{"compound": "rock salt ZnO", "space_group": "Fm-3m, #225", "method": "TM", "calculated energy band gap [eV]": 0.84, "measured": "ZnO (P63mc): band gap 3.3 eV (298 K)"}
{"compound": "Ag5MgSr", "space_group": "I-4m2, #119", "system": "-0.75% uniaxial deformation along [001]", "method": "HSE", "calculated energy band gap [eV]": 0.00}
{"compound": "Ga2MgSr", "space_group": "Fm-3m, #225", "method": "sX-LDA", "calculated energy band gap [eV]": 0.00}
{"compound": "SnI2", "space_group": "P3m1, #156", "method": "DFT-LDA", "calculated energy band gap [eV]": 1.59, "measured": "SnI2 (C2/m): band gap 2.4 eV"}
{"compound": "CdZnBeS2Se", "space_group": "P21, #4", "method": "HSE", "calculated energy band gap [eV]": 3.14}
{"compound": "MnScAsO", "space_group": "P4/nmm, #129", "method": "HSE", "calculated energy band gap [eV]": 0.00}
{"compound": "Rh3MgB", "space_group": "Amm2, #38", "method": "SCAN", "calculated energy band gap [eV]": 0.00}
{"compound": "AgMgBr3", "space_group": "R-3, #148", "system": "fixed MgAgCl3 cell", "method": "DD-RSH-CAM", "calculated energy band gap [eV]": 5.21}
{"compound": "NiSbSe", "space_group": "Pmn21, #31", "method": "rev-vdW-DF2", "calculated energy band gap [eV]": 0.00}
{"compound": "θ-Al2O3", "space_group": "C2/m", "system": "+2.4% uniaxial strain along [100]", "method": "GGA-PBEsol", "calculated energy band gap [eV]": 4.47, "measured": "unstrained Al2O3 (θ, C2/m): band gap 7.4 eV"}
{"compound": "Cu3Ta", "space_group": "Fm-3m, #225", "method": "r2SCAN+rVV10", "calculated energy band gap [eV]": 0.00}
{"compound": "Cd4BeTe5", "space_group": "Imm2", "method": "GW (G0W0 from r2SCAN)", "calculated energy band gap [eV]": 1.97}
{"compound": "SrLiNaBr4", "space_group": "Cm, #8", "system": "at 3 gigapascals", "method": "HSE", "calculated energy band gap [eV]": 5.64}
{"compound": "MgSn4SeTe4", "space_group": "I4mm", "method": "DFT-LDA", "calculated energy band gap [eV]": 0.00}
{"compound": "HPbSeCl", "space_group": "C2/m, #12", "system": "-1.5% equibiaxial strain in (001)", "method": "DD-r2SCANH+SOC", "calculated energy band gap [eV]": 2.73}
{"compound": "TaNbAgNi", "space_group": "P4mm", "method": "HISS+SOC", "calculated energy band gap [eV]": 0.00}